{"formula": "amorphous InGaZnO4 (cooled at 3 K/ps)", "case": "O atom (bonded to 3 In at 2.09 to 2.11 Å), defect-free, quenched sample 8", "xc": "r2SCAN meta-GGA", "remark": "such values missed their lab check; a learned potential made the glass", "¹⁷O quadrupole coupling C_Q (eQV_zz/h) [MHz]": 2.96, "ηQ": 0.38}